First-principles data

Compound; Symmetry; Theory; Remark; Result
orthorhombic LiCu3; Pmm2; DFT-r2SCAN; -; "D_calc 7.042 g/cm^3; average nearest-neighbor distance ⟨d_NN⟩ 2.523 Å; cell parameter a 2.523 Å; unit cell dimension b 4.170 Å; unit-cell parameter c 4.428 Å; average distance from the Li site to its 12 nearest neighbors 2.547 Å"
MgCd2Pd3Zn2; Immm; HISS; -; average volume per atom 16.2 Å³/atom
rhombohedral In4BN2Sb3; R3m; DFT (LDA); doubtful; near-Fermi-level density of states (DOS, window half-width ≈ 0.2 eV) 0.339 states/eV per atom
NaCl-type MgSe; -; PET-OMAD-S (machine-learned potential); -; average volume per atom 20.2 Å³/atom
rhombohedral Li2CaMgBr6; R3; PET-MAD-S 1.6+D3(BJ) (machine-learned potential); -; heat of formation -2.07 eV atom⁻¹
trigonal CsRb2I3; P-3m1; PET-MAD-S 1.6 (machine-learned potential); -; "VRH shear modulus G 5.84 GPa; polycrystalline Young's modulus (Hill) 14.54 GPa; C11 16.85 GPa; C12 4.20 GPa; C13 7.31 GPa; C33 14.29 GPa"
hexagonal HfZrNbN3; P63mc; LAK; doubtful: it includes the strain energy of another functional's geometry; heat of formation -1.54 eV atom⁻¹
triclinic Ba4Sn2SeS7; P1; vdW-DF3-opt1; -; average volume per atom 29.3 Å³/atom